Simulation summary

r²SCAN run on TlHBr2 (I4/mcm) finished: bulk modulus = 17 GPa
HSE06 run on TiNb2Ru4Al (R-3m), R-3m order with 50% unlike pairs finished: density of states within about 0.4 eV of the Fermi level = 0.274 states/eV per atom